Computed values

tetragonal CaCu$_{12}$ (I4/mmm, No. 139) | r²SCAN | density of states at the Fermi level 0.31 per eV per atom
tetragonal LaRhZnGe$_2$ (I-4m2, No. 119) | r²SCAN | density of states at the Fermi level 0.46 per eV per atom
YHg (Pm-3m) | r²SCAN | density of states at the Fermi level 0.67 per eV per atom
tetragonal CoAg$_2$Zn$_5$ (I4/mmm, No. 139) | r²SCAN | density of states at the Fermi level 0.21 per eV per atom